Simulation summary

We ran PBE+U on Fe₂Rb₆O₅ in Cm and found that its formation enthalpy is -1.44 eV atom⁻¹.
We ran DFT (LDA) on Mo₂HfN₃ in P3̄m1 and found that its formation enthalpy is -1.35 eV atom⁻¹.
We ran PW91 on Al2AsSb in R3m (remark: doubtful: it includes the strain energy of another functional's geometry) and found that its formation enthalpy is -0.34 eV atom⁻¹.
When AlLiSe₂ in Pna2₁ is calculated with rSCAN (remark: doubtful: it includes the strain energy of another functional's geometry), the formation enthalpy is -1.27 eV atom⁻¹.
We ran DFT (PBE) on YSc in R3̄m and found that its formation enthalpy is 0.07 eV atom⁻¹.
We ran DFT (LDA) on Ga₃Al₄As₇ in R3m (remark: doubtful: it includes the strain energy of another functional's geometry) and found that its formation enthalpy is -0.41 eV atom⁻¹.
We ran PET-OMAD-S+D3(BJ) (machine-learned potential) on Al₂In₂SbPAs₂ in P1 (P1-ordered, unlike-pair fraction 56%) and found that its formation enthalpy is -0.18 eV atom⁻¹.
We ran DFT (PBE) on Co₅Cu₃ in Pmm2 and found that its formation enthalpy is 0.12 eV atom⁻¹.
When Ti₂TaN₃ in P6̄m2 is calculated with MACE-MPA-0 (machine-learned potential), the formation enthalpy is -1.34 eV atom⁻¹.
When Sn₂GeSi in C222 is calculated with DFT (LDA) (remark: doubtful: it includes the strain energy of another functional's geometry), the formation enthalpy is 0.20 eV atom⁻¹.
When SiGeO₄ in I4₁md is calculated with DFT (r2SCAN), the formation enthalpy is -2.36 eV atom⁻¹.
We ran r²SCAN+D3(BJ) on NaAsF₄ in R3̄m (remark: doubtful: it includes the strain energy of another functional's geometry) and found that its formation enthalpy is -2.28 eV atom⁻¹.
We ran DFT (LDA) on RuPtNi2Al4 in R-3m (remark: doubtful: it includes the strain energy of another functional's geometry) and found that its formation enthalpy is -0.72 eV atom⁻¹.
When TiVCSn in P3m1 is calculated with revPBE (remark: doubtful: it includes the strain energy of another functional's geometry), the formation enthalpy is 0.10 eV atom⁻¹.
When TaTiPb₂O₆ in I4/m is calculated with MACE-MPA-0 (machine-learned potential), the formation enthalpy is -2.35 eV atom⁻¹.
When KScTi2O6 in Amm2 is calculated with DFT (PBE), the formation enthalpy is -2.88 eV atom⁻¹.
We ran DFT (r2SCAN) on Sc2GeSb2Te7 in P-3m1 (remark: doubtful: it includes the strain energy of another functional's geometry) and found that its formation enthalpy is -0.62 eV atom⁻¹.
We ran vdW-DF-cx on Ni₂CdSi in P6₃/mmc (remark: doubtful: it includes the strain energy of another functional's geometry) and found that its formation enthalpy is -0.26 eV atom⁻¹.
We ran MACE-MPA-0 (machine-learned potential) on Sr3Ti2HfO9 in P4/mmm and found that its formation enthalpy is -3.36 eV atom⁻¹.
We ran PBE+D3(BJ) on HgZn₂SeTe₂ in P3m1 (remark: doubtful: it includes the strain energy of another functional's geometry) and found that its formation enthalpy is -0.29 eV atom⁻¹.
We ran DFT (PBEsol) on Pb₃Sn₃Si₂ in P3m1 and found that its formation enthalpy is 0.28 eV atom⁻¹.
When GaInTe₃ in P6₃/mmc is calculated with MACE-MPA-0 (machine-learned potential), the formation enthalpy is -0.14 eV atom⁻¹.
We ran DFT (LDA) on Na₂Te in P6₃/mmc (remark: doubtful: it includes the strain energy of another functional's geometry) and found that its formation enthalpy is -0.85 eV atom⁻¹. When Na2Te (CaF2 type, Fm-3m) is measured, the formation enthalpy is -82 kcal/mol, or -1.19 eV/atom (298 K).
When Ga₂InScSe₆ in R3 is calculated with WC, the formation enthalpy is -0.77 eV atom⁻¹.
When Ru₂SnPb₃O₉ in P4/mmm is calculated with DFT (PBEsol), the formation enthalpy is -1.11 eV atom⁻¹.
We ran DFT (LDA) on Co₄NbTa in R3̄m (spin-polarized, FM) (remark: doubtful: it includes the strain energy of another functional's geometry) and found that its formation enthalpy is -0.29 eV atom⁻¹.
We ran SevenNet-l3i5 (machine-learned potential) on NiPb₃Te₄ in R3m (remark: doubtful: it includes the strain energy of another functional's geometry) and found that its formation enthalpy is -0.14 eV atom⁻¹.
We ran DFT (PBE) on BiSnCuAu in Pmm2 and found that its formation enthalpy is -0.02 eV atom⁻¹.
We ran PET-OMat-S (machine-learned potential) on Ge₂SnN₄ in Cc and found that its formation enthalpy is 0.11 eV atom⁻¹.
We ran SevenNet-l3i5 (machine-learned potential) on ScGaBiAlO6 in R3 and found that its formation enthalpy is -2.32 eV atom⁻¹.
We ran DFT (PBE) on Al₃Sc₂BN₆ in Cm and found that its formation enthalpy is -1.16 eV atom⁻¹.
We ran rSCAN on FeCuF₄ in Cmmm (remark: doubtful: it includes the strain energy of another functional's geometry) and found that its formation enthalpy is -2.16 eV atom⁻¹.